DFT-r2SCAN run on wurtzite AlN with Sc on 33.3% of the cation sites, stress-free, one quasi-random Al32Sc16N48 cell, single domain finished: elastic constant C11 = 313 GPa, elastic constant C12 = 147 GPa, elastic constant C13 = 131 GPa, elastic constant C33 = 213 GPa, elastic constant C44 = 103 GPa
DFT (LDA) run on Be-doped wurtzite ZnO with Be on 25% of cation sites, (0001) film at +3% biaxial strain, one quasi-random Zn36Be12O48 cell, single domain (remark: not checked against measurements) finished: elastic constant C11 = 230 GPa, elastic constant C12 = 113 GPa, elastic constant C13 = 112 GPa, elastic constant C33 = 214 GPa, elastic constant C44 = 57 GPa
DFT-PBEsol run on Lu-doped wurtzite AlN with Lu on 33.3% of cation sites, (0001) film at -2% biaxial strain, one quasi-random Al32Lu16N48 cell, single domain (remark: not checked against measurements) finished: elastic constant C11 = 282 GPa, elastic constant C12 = 146 GPa, elastic constant C13 = 129 GPa, elastic constant C33 = 250 GPa, elastic constant C44 = 69 GPa
DFT-r2SCAN run on vacancy-compensated Y-doped Pca2₁ ZrO2, Y on 6.25% of cation sites and vacancies on 1.56% of O sites, (001) film at -2% biaxial strain, one quasi-random Zr30Y2O63 cell, single domain, axis 1 the long one and 3 along the polarization as counted from fluorite (remark: not checked against measurements) finished: elastic constant C11 = 408 GPa, elastic constant C22 = 382 GPa, elastic constant C33 = 403 GPa, elastic constant C23 = 144 GPa, elastic constant C13 = 131 GPa, elastic constant C12 = 187 GPa
r²SCAN+rVV10 run on vacancy-compensated Mg-doped Pca2₁ HfO2, Mg on 3.12% of cation sites and vacancies on 1.56% of O sites, (111) film at -2% biaxial strain, one quasi-random Hf31MgO63 cell, single domain, axis 1 the long one and 3 along the polarization as counted from fluorite (remark: not checked against measurements) finished: elastic constant C11 = 440 GPa, elastic constant C22 = 421 GPa, elastic constant C33 = 408 GPa, elastic constant C23 = 143 GPa, elastic constant C13 = 140 GPa, elastic constant C12 = 180 GPa
r²SCAN+rVV10 run on vacancy-compensated Y-doped Pca2₁ Hf0.5Zr0.5O2, Y on 6.25% of cation sites and vacancies on 1.56% of O sites, (111) film at +1% biaxial strain, one quasi-random Hf15Zr15Y2O63 cell, single domain, axis 1 the long one and 3 along the polarization as counted from fluorite (remark: not checked against measurements) finished: elastic constant C11 = 346 GPa, elastic constant C22 = 379 GPa, elastic constant C33 = 376 GPa, elastic constant C23 = 121 GPa, elastic constant C13 = 102 GPa, elastic constant C12 = 133 GPa
DFT (LDA) run on wurtzite AlN with 8.33% Mg and 8.33% Ti on the cation sublattice, (0001) film at -2% biaxial strain, one quasi-random Al40Mg4Ti4N48 cell, single domain (remark: not checked against measurements) finished: elastic constant C11 = 388 GPa, elastic constant C12 = 171 GPa, elastic constant C13 = 125 GPa, elastic constant C33 = 356 GPa, elastic constant C44 = 96 GPa
DFT-r2SCAN run on polar orthorhombic Hf0.5Zr0.5O2 (space group 29) with a cation-site Ti fraction of 6.25%, (001) film at +2% biaxial strain, one quasi-random Hf15Zr15Ti2O64 cell, single domain, axis 1 the long one and 3 along the polarization as counted from fluorite (remark: not checked against measurements) finished: elastic constant C11 = 153 GPa, elastic constant C22 = 357 GPa, elastic constant C33 = 350 GPa, elastic constant C23 = 106 GPa, elastic constant C13 = 36 GPa, elastic constant C12 = 40 GPa
DFT-PBEsol run on vacancy-compensated Be-doped Pca2₁ HfO2, Be on 3.12% of cation sites and vacancies on 1.56% of O sites, (001) film at 0% biaxial strain, one quasi-random Hf31BeO63 cell, single domain, axis 1 the long one and 3 along the polarization as counted from fluorite (remark: not checked against measurements) finished: elastic constant C11 = 360 GPa, elastic constant C22 = 371 GPa, elastic constant C33 = 360 GPa, elastic constant C23 = 119 GPa, elastic constant C13 = 112 GPa, elastic constant C12 = 143 GPa
DFT-r2SCAN run on wurtzite Al0.75Sc0.25N with 4.17% Ca and 4.17% Zr on the cation sublattice, stress-free, one quasi-random Al32Sc12Zr2Ca2N48 cell, single domain (remark: not checked against measurements) finished: elastic constant C11 = 297 GPa, elastic constant C12 = 144 GPa, elastic constant C13 = 126 GPa, elastic constant C33 = 228 GPa, elastic constant C44 = 96 GPa
DFT (LDA) run on Sc-doped wurtzite AlN with Sc on 16.7% of cation sites, (0001) film at +2% biaxial strain, one quasi-random Al40Sc8N48 cell, single domain (remark: not checked against measurements) finished: elastic constant C11 = 323 GPa, elastic constant C12 = 134 GPa, elastic constant C13 = 128 GPa, elastic constant C33 = 211 GPa, elastic constant C44 = 118 GPa
DFT-r2SCAN run on aluminum- and cerium-doped Pca2_1 ZrO2 with the two dopants on 6.25% and 3.12% of the cation sites respectively and 1.56% of the O sites vacant for charge compensation, stress-free, one quasi-random Zr29Al2CeO63 cell, single domain, axis 1 the long one and 3 along the polarization as counted from fluorite (remark: not checked against measurements) finished: elastic constant C11 = 309 GPa, elastic constant C22 = 375 GPa, elastic constant C33 = 369 GPa, elastic constant C23 = 128 GPa, elastic constant C13 = 100 GPa, elastic constant C12 = 126 GPa